DFT (r2SCAN) gives cubic InRhSb (F-43m) a modulus of elasticity in shear of 31 GPa and a Young's modulus of 84 GPa. r²SCAN+D4 gives tetragonal thorium oxyselenide (P4/nmm) a modulus of elasticity in shear of 66 GPa and a Young's modulus of 169 GPa. DFT (r2SCAN) predicts that MnNi4Zn3 (P4/mmm) has a modulus of elasticity in shear of 47 GPa and a Young's modulus of 128 GPa. DFT (r2SCAN) gives tetragonal Pd9FeTi2 (P4/mmm) a modulus of elasticity in shear of 86 GPa and a Young's modulus of 224 GPa. DFT (r2SCAN) gives trigonal Fe9Zr2Hf (P3m1) a modulus of elasticity in shear of 85 GPa and a Young's modulus of 215 GPa. r²SCAN+U gives MgTiMo(PO4)3 (R3c) a modulus of elasticity in shear of 52 GPa and a Young's modulus of 137 GPa. DFT (r2SCAN) gives LaVGe3 (P63/mmc) a modulus of elasticity in shear of 68 GPa and a Young's modulus of 162 GPa. DFT (r2SCAN) predicts that La2Ir3Ge5 (Ibam) has a modulus of elasticity in shear of 65 GPa and a Young's modulus of 169 GPa. DFT (r2SCAN) gives tetragonal ZrMg (P4/mmm) a modulus of elasticity in shear of 36 GPa and a Young's modulus of 92 GPa. DFT (r2SCAN) gives CaMg4Au2 (P42/mnm) a modulus of elasticity in shear of 21 GPa and a Young's modulus of 56 GPa. r²SCAN+rVV10 gives Na24Er7SbBr48 (P-1) a modulus of elasticity in shear of 10 GPa and a Young's modulus of 27 GPa. DFT (r2SCAN) gives triclinic Ni4PbO8 (P-1) a modulus of elasticity in shear of 46 GPa and a Young's modulus of 119 GPa. r²SCAN+U predicts that monoclinic Mo8ZnO10 (Cc) has a modulus of elasticity in shear of 71 GPa and a Young's modulus of 180 GPa. DFT (r2SCAN) predicts that tetragonal In2Ba3O5F2 (I4/mmm) has a modulus of elasticity in shear of 39 GPa and a Young's modulus of 103 GPa. DFT (r2SCAN) gives monoclinic IrNiTb2 (P21/m) a modulus of elasticity in shear of 34 GPa and a Young's modulus of 90 GPa. r²SCAN+rVV10 gives triclinic cesium tetramolybdate (P-1) a modulus of elasticity in shear of 13 GPa and a Young's modulus of 35 GPa.